Task: estimate the PBEsol on HSE06 geometries result for Ba on Hf's site next to a vacancy of O in monoclinic HfO2 (P21/c) (charge -3, spin 1/2, on the O site with 3 Hf at a mean 2.08 Å, about C1 symmetry, nucleus: Hf with 6 O at 2.15 to 2.41 Å, with the most spin).
Answer: net spin on the atom (in its Voronoi cell) 0.333 electrons